Simulation summary

MgHgSn₂P₄ in I-4 by PBEsol => elastic constant C13 51.46 GPa, elastic constant C33 85.84 GPa, elastic constant C44 38.13 GPa, Poisson's ratio (Hill average) 0.308, longitudinal speed of sound in a polycrystal 4.542 km/s, transverse speed of sound in a polycrystal 2.394 km/s
Zr3VTa6Si8 in P1 by MACE-MPA-0 (machine-learned potential) => lowest optical phonon at the zone centre (negative if imaginary) 81.56 cm⁻¹
CaSc₂TiP₄ in P2/m by MACE-MPA-0 (machine-learned potential) => shear modulus (Hill average) 57.67 GPa, Young's modulus (Hill average) 141.4 GPa, Poisson's ratio (Hill average) 0.226, longitudinal speed of sound in a polycrystal 7.035 km/s, transverse speed of sound in a polycrystal 4.187 km/s, elastic Debye temperature 516.8 K
Fr₂PdF₅ in P4/mmm, (001) in-plane biaxial strain of +1% by MS-B86bl => density of states within about 0.2 eV of the Fermi level 0.071 states/eV per atom
UCuBi₂ in P4/nmm by PBEsol (remark: not the ground state) => formation energy 0.08 eV per atom
AgCd₂AlS₄ in Ama2 by mTASK => mean electron effective mass 0.27 electron masses
Hg4SSe3 in C2/m by M06-SX => calculated band gap 0.00 eV
BaGd₂Se₃ in P-3m1 by PBEsol (remark: not the ground state) => formation energy -1.96 eV per atom
C₄₂H₂₄N₁₆O₂ in P-1 by rVV10 (remark: doubtful: the gap is so narrow that the bands may be crossed or inverted) => calculated band gap 0.02 eV
Mn₄FeRu₃Ni₄Ga₄ in P-43m by r²SCAN => volume 12.5 Å³ per atom
La₃Cu₃Sb₄ in I-43d, (110) in-plane biaxial strain of -0.75% by PET-OMat-S (machine-learned potential) => volume 23.9 Å³ per atom
Ag₂CoNiAl₄ in P4mm, constrained to the Ru₂CoNiAl₄ lattice by LAK => net magnetic moment 0.11 μB per atom
Mg₂PbCl₆ in P-31m, (0001) in-plane biaxial strain of +3% by RS-DDH => calculated band gap 6.12 eV
Li2Ga2SiS6 in Cc by LMBJ (remark: doubtful) => hole mass (harmonic mean over directions) 1.180 m_e
copper(II) tantalate in P-42₁m by HLE17 => largest spin moment on one atom 0.614 μB
Cu₇Cd in Fm-3m by PBEsol => density of states within about 0.2 eV of the Fermi level 0.311 states/eV per atom
C₆HI₂N₃O₆ in C2 by rVV10 (remark: without LO-TO splitting) => highest zone-center phonon frequency 3123 cm⁻¹
NiRuCu3 in Imm2, +1.12% shear strain between [010] and [100] by HSE06 => density of states within about 0.2 eV of the Fermi level 0.546 states/eV per atom, energy relative to the unstrained cell 0.465 meV/atom, shear stress 1.184 GPa
GdCuSi in P6₃/mmc by mBEEF => density of states within about 0.2 eV of the Fermi level 0.339 states/eV per atom, spin polarisation near the Fermi level 60.23 %, largest spin moment on one atom 6.910 μB
YLuBi₂ in P4/mmm by HSE06 => density of states within about 0.2 eV of the Fermi level 0.086 states/eV per atom
In4S2Se3Te in Pm, at 4.5 GPa by LDA => volume 22.5 Å³ per atom
CS14 in R-3m, at 0.5 GPa by HSE06+D3 => lowest optical phonon at the zone centre (negative if imaginary) 29.55 cm⁻¹
Zr₄NO in I4₁md, uniaxial strain ε = -1% along [001] by MACE-MPA-0 (machine-learned potential) => volume 16.3 Å³ per atom
FeCo5Li2 in I4/mmm, -2.4% uniaxial strain along [100] by PBEsol => lattice constant c 11.19 Å, density 7.046 g/cm³, mean distance to the nearest neighbour 2.379 Å, shortest distance from Fe to its first shell of neighbours 2.367 Å, longest distance from Fe to its first shell of neighbours 2.395 Å, mean transverse strain 1.029 %
PtAuBi2 in P-3m1 by MS2 => density of states within about 0.2 eV of the Fermi level 0.450 states/eV per atom, mean Fermi velocity 6.657 10⁵ m/s
C49 zirconium disilicide, uniaxial strain ε = +2.25% along [100] by HSE06 => calculated band gap 0.00 eV [lab value: unstrained ZrSi2 (Cmcm): band gap = 0 eV (metallic, no gap)]
Mg3SnSeTe3 in R3m by PBEsol => density 5.237 g/cm³, mean distance to the nearest neighbour 2.911 Å, lattice constant a 4.183 Å, lattice constant c 41.01 Å, mean distance from the Mg site to its 6 nearest neighbours 2.929 Å
C5H8NO3PTe in P21/c by rVV10 (remark: doubtful) => hole mass (harmonic mean over directions) 4.410 m_e
TiPdGe in Pnma, (100) in-plane biaxial strain of -0.5% by PBEsol => density of states within about 0.4 eV of the Fermi level 0.458 states/eV per atom, energy relative to the unstrained cell 0.726 meV/atom, mean in-plane stress, positive in tension -1.477 GPa
C₅H₅NTe₃ in P-1 by HSE06+D3(BJ) => mean electron effective mass 1.28 electron masses
Gd2Zn2Cu in C2/m by HISS => net magnetic moment 3.08 μB per atom
MnSn2TaO8 in Imm2 by r²SCAN => formation energy -2.24 eV per atom